Calculated properties

10H-SiC (No. 156) by derived from HSE06, and from the study of doping limits (r2SCAN, against HSE06's band edges) → width of the Fermi-level window between the doping limits 5.11 eV
Li3Ga2N3 (No. 186) by derived from HSE06, and from the study of doping limits (r2SCAN, against HSE06's band edges) → width of the Fermi-level window between the doping limits 0.69 eV
Zn3Al2GeSe8 (No. 81) by derived from HSE06, and from the study of doping limits (r2SCAN+rVV10, against HSE06's band edges) → width of the Fermi-level window between the doping limits 0.91 eV
YAsTe (No. 62) by derived from HSE06, and from the study of doping limits (r2SCAN+rVV10, against HSE06's band edges) → width of the Fermi-level window between the doping limits 1.57 eV
Zn2GeO4 (No. 148) by derived from HSE06, and from the study of doping limits (r2SCAN, against HSE06's band edges) → width of the Fermi-level window between the doping limits 3.52 eV
KInGe4Se6S4 (No. 82) by derived from HSE06, and from the study of doping limits (r2SCAN+rVV10, against HSE06's band edges) → width of the Fermi-level window between the doping limits 0.54 eV
CaMg7Si8As16 (No. 1) by derived from HSE06, and from the study of doping limits (r2SCAN, against HSE06's band edges) → width of the Fermi-level window between the doping limits 0.39 eV
Li2Mg5Ga4Te12 (P1) by derived from HSE06, and from the study of doping limits (r2SCAN, against HSE06's band edges) → width of the Fermi-level window between the doping limits 0.31 eV
Cu2MoO4 (Fddd) by derived from HSE06, and from the study of doping limits (r2SCAN, against HSE06's band edges) → width of the Fermi-level window between the doping limits 1.37 eV
Al3SbTe3 (No. 8) by derived from HSE06, and from the study of doping limits (r2SCAN+rVV10, against HSE06's band edges) → width of the Fermi-level window between the doping limits 0.70 eV
CsAgTe (No. 51) by derived from HSE06, and from the study of doping limits (r2SCAN, against HSE06's band edges) → width of the Fermi-level window between the doping limits 1.35 eV
MgGa3SnP5 (P1) by derived from HSE06, and from the study of doping limits (r2SCAN, against HSE06's band edges) → width of the Fermi-level window between the doping limits 0.59 eV
ZnAl2SnP4 (No. 121) by derived from HSE06, and from the study of doping limits (r2SCAN, against HSE06's band edges) → width of the Fermi-level window between the doping limits 0.99 eV
AgZn2AlTeS3 (Pmn21) by derived from HSE06, and from the study of doping limits (r2SCAN, against HSE06's band edges) → width of the Fermi-level window between the doping limits 0.92 eV
LiMg4InS6 (No. 12) by derived from HSE06, and from the study of doping limits (r2SCAN, against HSE06's band edges) → width of the Fermi-level window between the doping limits 0.98 eV
Li2Mg3SnP4 (No. 111) by derived from HSE06, and from the study of doping limits (r2SCAN, against HSE06's band edges) → width of the Fermi-level window between the doping limits 0.24 eV
MgAl6SiAs8 (No. 111) by derived from HSE06, and from the study of doping limits (r2SCAN, against HSE06's band edges) → width of the Fermi-level window between the doping limits 0.54 eV
wurtzite GaAs by derived from HSE06, and from the study of doping limits (r2SCAN, against HSE06's band edges) → width of the Fermi-level window between the doping limits 2.58 eV
ordered Hg0.75Zn0.25Se (No. 121) by derived from HSE06, and from the study of doping limits (r2SCAN+rVV10, against HSE06's band edges) → width of the Fermi-level window between the doping limits 1.25 eV
AlSb (No. 223) by derived from HSE06, and from the study of doping limits (r2SCAN+rVV10, against HSE06's band edges) → width of the Fermi-level window between the doping limits 2.04 eV
LiInSiTeSe3 (No. 1) by derived from HSE06, and from the study of doping limits (r2SCAN+rVV10, against HSE06's band edges) → width of the Fermi-level window between the doping limits 0.71 eV
KInGe4Se9S (No. 5) by derived from HSE06, and from the study of doping limits (r2SCAN+rVV10, against HSE06's band edges) → width of the Fermi-level window between the doping limits 0.43 eV
YAgTe2 (No. 113) by derived from HSE06, and from the study of doping limits (r2SCAN+rVV10, against HSE06's band edges) → width of the Fermi-level window between the doping limits 0.98 eV
Cd2PI (I-42d) by derived from HSE06, and from the study of doping limits (r2SCAN, against HSE06's band edges) → width of the Fermi-level window between the doping limits 1.23 eV